Within r2SCAN, a Ge-on-Ga substitution in Ga1 In1 O4 Zn1 in R3m, #160 (ordered model, charge +1) is found to have a Ge displacement from the ideal lattice site of 0.01 angstrom.

Within HSE06, interstitial Pd in h-BN in P63/mmc (remark: a lower state may be missing; a charge may not be stable; this method missed its lab check) is found to have a max. stable charge state q of 2 e.

the reaction HfN* → Hf* + N* on Hf/N-terminated HfN(100) was studied in optB88-vdW//rev-vdW-DF2 (remark: this method puts whole depositions too far uphill; the program warned about an electronic state), where its reaction energy with each species adsorbed separately equals 2.98 eV.

Within r2SCAN+rVV10, the reaction Si-O + H2 → Si-H + H-O of one molecule with one Si-O bond in BPSG (Si<sub>28</sub>B<sub>6</sub>P<sub>4</sub>O<sub>75</sub> model, Si:B:P = 14:3:2) (at one 1.61 Å bond picked for a low transition state, with the attacked Si bonded to 4 O, and the leaving O to 2 Si at an angle of 149° to the bond, in the product) (remark: the glass is a bond-switching model) is found to have a separation between the Si under attack and the departing O of 3.17 angstrom, a distance between the attacked Si and the attacking H of the molecule of 1.45 angstrom, a distance of the transferred hydrogen from the incoming molecule's attacking hydrogen of 2.07 angstrom and a distance between the leaving-group oxygen and the transferring hydrogen of 1.00 angstrom.